DFT results

* monoclinic H3LiO6Se2 (space group Pc): r2SCAN mean on site force constant (Li) 42 N/m, mean on site force constant (H) 188 N/m, mean on site force constant (Se) 561 N/m, mean on site force constant (O) 296 N/m
* monoclinic AuO (space group C2/c): r2SCAN mean on site force constant (Au) 316 N/m, mean on site force constant (O) 241 N/m